Calculated properties

cesium gold selenide (CsAuSe) in Cmcm, #63, 197Au Mössbauer parameters by r2SCAN+rVV10 -> quadrupole splitting (Au) -5.31 mm/s, field gradient Vzz (Au) -49.9 ×10²¹ V/m², field gradient's asymmetry (Au) 0.13
Sr3CaCu in P21/m by DFT-r2SCAN -> quadrupole coupling size (Cu) 17.6 MHz, highest NQR line (Cu) 9.43 MHz
strontium tantalum fluoride (SrTaF7) in P2_1/m, #11, antisite Ta on the Sr sublattice by r2SCAN with HSE06 band edges (remark: further charges may be stable) -> transition level below conduction band (+2/+1) 1.49 eV
intermetallic NiPt4Au in P4/mmm, #123 by DFT-r2SCAN -> quadrupole coupling size (Au) 19.0 MHz, highest NQR line (Au) 9.49 MHz
rhombohedral SmOF, Hf dopant on a Sm site, defect formation energy minimized over growth conditions by r2SCAN with HSE06 band edges -> formation energy with Fermi level in mid gap -0.66 eV
tetragonal perovskite TiBaO3, Eu dopant on a Ba site, defect formation energy minimized over growth conditions by r2SCAN with HSE06 band edges (remark: By its imaginary polar vibration the perfect crystal would distort at 0 K, and these numbers are for the undistorted form) -> formation energy with Fermi level in mid gap -0.28 eV
film of cubic PbSe(100) on trigonal BaMg2As2(10-11) by r2SCAN+rVV10 with HSE06 band edges (remark: this method missed its lab check) -> conduction offset (film less substrate) -1.12 eV
HfRhAuZn in I-4m2, 197Au Mössbauer spectrum by DFT-r2SCAN -> quadrupole splitting (Au) -0.17 mm/s, field gradient Vzz (Au) -1.64 ×10²¹ V/m², field gradient's asymmetry (Au) 0.00
yttrium gold silicide (Y3Au2Si3) in Cmcm, #63 by DFT-r2SCAN -> field gradient Vzz (Au) 14.9 ×10²¹ V/m², field gradient's asymmetry (Au) 0.35, quadrupole coupling size (Au) 198 MHz, highest NQR line (Au) 101 MHz
NbBaSbO6 in P-31c, #163, antisite Nb on the Sb sublattice, defect formation energy minimized over growth conditions by r2SCAN with HSE06 band edges (remark: Its formation energy is below zero at every Fermi level, so either the crystal takes up this defect in bulk, or a competing phase that would limit it isn't listed) -> formation energy with Fermi level in mid gap -0.40 eV
nickel titanium sulfide (NiTi3S6) in R-3, #148, neutral Ti vacancy defect, Wyck. 3b, frac. coords. 0 0 0.5, Ti-rich environment by DFT-r2SCAN (remark: ends as Ni on Ti's site, 4.4 Å from a vacancy of Ni) -> change of net moment -0.9 μB
molybdenum iron silicide (Mo2Fe3Si) in P6_3/mmc, #194 by r2SCAN with spin–orbit coupling -> orbital moments (spins along a, Fe) 0.063 μB, orbital moments (spins along a, Si) -0.002 μB
AgAuAl2O4 in P-6m2, electrons by r2SCAN with spin–orbit coupling (remark: The undoped crystal's own electrons and holes change the coefficient by 10 μV/K or more up to 10¹⁸ per cm³ at 600 K and up to 10¹⁹ at 900 K, and the second set's often at heavier doping and lower temperature too. Those values hang on the gap, and on giving electrons and holes the same relaxation time. r2SCAN usually makes a gap too narrow. HSE06 gives these bands a gap of 1.36 eV) -> Seebeck coefficient at 300 K (doping 1e+21 per cm³) -25 μV/K
KSn4(PO4)3 in R3c, at 300 K by DFT-r2SCAN -> lattice thermal conductivity 0.99 W/(m K), isotopically pure lattice thermal conductivity 0.99 W/(m K), lattice thermal conductivity in 100 nm grains 0.83 W/(m K), lattice thermal diffusivity 0.58 mm²/s, heat capacity weighted anharmonic linewidth percent of frequency 3.1
intermetallic LaIrGa in Pnma, #62, 193Ir Mössbauer parameters by DFT-r2SCAN -> quadrupole splitting (Ir) 4.85 mm/s, field gradient Vzz (Ir) 31.1 ×10²¹ V/m², field gradient's asymmetry (Ir) 0.25
intermetallic BaSr2Bi2 in P-3m1, #164, holes in the valence band by HSE06 with spin–orbit coupling -> Seebeck coefficient at 300 K (doping 1e+21 per cm³) 57 μV/K
sodium calcium iridium oxide (NaCa3IrO6) in R-3c, #167 by DFT-r2SCAN -> Curie Weiss temperature 10 K
half-Heusler BiNiDy by GW (G0W0 from r2SCAN) (remark: 4f levels left out) -> calculated least direct gap 0.97 eV, calculated band gap with spin-orbit coupling 0.42 eV, calculated least direct gap with spin-orbit coupling 0.94 eV
tetragonal Cu3YBa2O6 by DFT-r2SCAN -> slowest magnon speed 6.6 km/s
intermetallic CrCo2 in Cmcm, #63 by r2SCAN with spin–orbit coupling -> orbital moments (spins along c, Cr) -0.005 μB, orbital moments (spins along b, Cr) -0.008 μB
scandium gold aluminum germanide (Sc3AuAl3Ge2) in P-62m, #189, 197Au Mössbauer parameters by DFT-r2SCAN -> quadrupole splitting (Au) -0.81 mm/s, field gradient Vzz (Au) -7.62 ×10²¹ V/m², field gradient's asymmetry (Au) 0.00
Hf3MnIr2 in Cmmm by DFT-r2SCAN -> quadrupole coupling size (Ir) 175 MHz, highest NQR line (Ir) 87.7 MHz
orthorhombic BaPd(010) on a 4H SiC(0001)A substrate by r2SCAN+rVV10 with HSE06 band edges (remark: this method failed a lab check: a barrier's change between two metals on one substrate) -> electron barrier 1.02 eV, hole barrier 2.12 eV
monoclinic NbAs2(20-1) on a rhombohedral GeSb2Te4(0001) substrate by r2SCAN+rVV10 with HSE06 band edges (remark: this method failed a lab check: a barrier's change between two metals on one substrate) -> electron barrier 0.08 eV, hole barrier 0.04 eV
GdBi2O4I in P4/mmm by r2SCAN with spin–orbit coupling -> magnetic anisotropy constant 0.071 MJ/m³, magnetic anisotropy energy 0.066 meV per magnetic atom
Sr3CaO4 in Cmmm, interstitial Ca, in the growth that favours it most by r2SCAN with HSE06 band edges (remark: further charges may be stable) -> formation energy with Fermi level at valence band top (charge +1) 1.61 eV
barium thulium niobium oxide (Ba2TmNbO6) in Fm-3m, #225, F dopant on an O site, defect formation energy minimized over growth conditions by r2SCAN with HSE06 band edges (remark: further charges may be stable) -> formation energy with Fermi level at valence band top (charge 0) 0.81 eV
intermetallic Fe2Pd8Au in Immm, #71 by DFT-r2SCAN -> field gradient Vzz (Au) -1.31 ×10²¹ V/m², field gradient's asymmetry (Au) 0.98, quadrupole coupling size (Au) 17.3 MHz, highest NQR line (Au) 9.94 MHz
VRu3P2 in Pmc21 by r2SCAN with spin–orbit coupling -> magnetic anisotropy constant 0.12 MJ/m³, magnetic anisotropy energy 0.057 meV per magnetic atom
vanadium iridium nitride (V2IrN) in R-3m, #166 by DFT-r2SCAN -> field gradient Vzz (Ir) -13.8 ×10²¹ V/m², field gradient's asymmetry (Ir) 0.00
hexagonal CuS(0001)/monoclinic Te2O5(001) interface by r2SCAN+rVV10 (remark: this method failed a lab check: work of separation) -> work of separation 0.53 J/m²
SrP8N14 in Cmcm, holes by HSE06 with spin–orbit coupling -> Seebeck coefficient at 900 K (doping 1e+18 per cm³) 739 μV/K, Seebeck coefficient at 900 K (doping 1e+19 per cm³) 541 μV/K, Seebeck coefficient at 900 K (doping 1e+20 per cm³) 343 μV/K, Seebeck coefficient at 900 K (doping 1e+21 per cm³) 148 μV/K